Calculated properties

[r²SCAN] Cr2CdTe4(111) surface in Fd-3m: specific surface energy = 0.6 J/m2
[r2SCAN+rVV10] BiGeTe3(0001) surface in P-31m: specific surface energy = 0.1 J/m2
[r²SCAN] WLu6O12(0001) surface in R-3: specific surface energy = 0.9 J/m2
[r²SCAN] Zr3GeO(010) surface in Cmcm: specific surface energy = 1.6 J/m2